First-principles data

According to spin-polarised G0W0 from HSE06 (with r2SCAN+U's spin-orbit coupling added), Cu(AsF<sub>6</sub>)F (space group Imma, #74) has a conduction band edge spin splitting (HSE06+G0W0 with SOC) of 0.00 eV, a SOC-corrected G₀W₀ bandgap (HSE06 starting point) of 8.21 eV and a separation between the CBM and the lowest empty d state in spin-orbit-corrected one-shot GW starting from HSE06 of 0.00 eV.

At the vdW-DF-cx level, Sr<sub>2</sub>AuSb (space group Fm-3m, #225) shows a formation energy per atom of -1.0 eV/atom.

At the the RPA on the spins' coupling (on r2SCAN+U's orbitals) level, K2NiO2 (space group I4/mmm) shows a RPA energy difference ΔE = E(AFM) − E(FM) of -7 meV per magnetic atom.

According to HSE06, Zn<sub>3</sub>Te<sub>2</sub>S (space group Cc, #9) has a calculated E<sub>gap</sub> of 2.3 eV.